5-layer stack of MoS2 in AbA CaC AbA CaC AcA stacking, sites lettered from the bottom, anions in capitals | HSE06 on r²SCAN+rVV10 geometries (remark: not checked against measurements) | conduction band minimum relative to the vacuum above (at K): -4.218 eV | share of the conduction band minimum on layer 1 from the bottom: 0.00 % | share of the conduction band minimum on layer 2 from the bottom: 50 % | share of the conduction band minimum on layer 3 from the bottom: 0.00 % | share of the conduction band minimum on layer 4 from the bottom: 50 % | share of the conduction band minimum on layer 5 from the bottom: 0.00 %
5-layer stack of BN in Ab Bc Ab Bc Ca stacking, sites lettered from the bottom, anions in capitals | rev-vdW-DF2 with spin-orbit coupling (remark: not checked against measurements) | conduction band minimum relative to the vacuum above (at M): -1.580 eV | share of the conduction band minimum on layer 1 from the bottom: 0.00 % | share of the conduction band minimum on layer 2 from the bottom: 7 % | share of the conduction band minimum on layer 3 from the bottom: 20 % | share of the conduction band minimum on layer 4 from the bottom: 37 % | share of the conduction band minimum on layer 5 from the bottom: 36 %
5-layer stack of WSe2 in AbA BcB AbA BcB CbC stacking, sites lettered from the bottom, anions in capitals | rev-vdW-DF2 with spin-orbit coupling (remark: not checked against measurements) | conduction band minimum relative to the vacuum above (at 0.56 of the way from Γ to K): -4.143 eV | share of the conduction band minimum on layer 1 from the bottom: 11 % | share of the conduction band minimum on layer 2 from the bottom: 24 % | share of the conduction band minimum on layer 3 from the bottom: 40 % | share of the conduction band minimum on layer 4 from the bottom: 22 % | share of the conduction band minimum on layer 5 from the bottom: 4 %